Computed values

With r2SCAN, we obtain for AgB2S4O16 (P-1) a nearest neighbours (S–O) of 1.41 Å, a nearest neighbours (B–O) of 1.46 Å and a nearest neighbours (Ag–O) of 2.13 Å.
With r²SCAN+rVV10, we obtain for rhombohedral SmKTe2 (R-3m) a nearest neighbours (Sm–Te) of 3.15 Å and a nearest neighbours (K–Te) of 3.49 Å.
Calculations on monoclinic GaCuTeS (Cc) with r2SCAN yield a nearest neighbours (Cu–S) of 2.29 Å, a nearest neighbours (Ga–S) of 2.33 Å and a nearest neighbours (Cu–Te) of 2.58 Å.
Calculations on rhombohedral MoZnF6 (R-3) with r²SCAN+U yield a nearest neighbours (Mo–F) of 1.97 Å and a nearest neighbours (Zn–F) of 2.02 Å.
Calculations on CN (Pnnm) with r2SCAN yield a nearest neighbours (C–N) of 1.43 Å.
Calculations on triclinic Ag2BaSiSe3S (P1) with r²SCAN+rVV10 yield a nearest neighbours (Si–S) of 2.13 Å, a nearest neighbours (Si–Se) of 2.28 Å, a nearest neighbours (Ag–S) of 2.51 Å, a nearest neighbours (Ag–Se) of 2.58 Å and a nearest neighbours (Ba–Se) of 3.32 Å.
Calculations on hexagonal PdBaAs (P-6m2) with r²SCAN+rVV10 yield a nearest neighbours (Pd–As) of 2.51 Å and a nearest neighbours (Ba–Pd) of 3.45 Å.
With r2SCAN, we obtain for cubic HfMg6O8 (Fm-3m) a nearest neighbours (Hf–O) of 2.05 Å and a nearest neighbours (Mg–O) of 2.14 Å.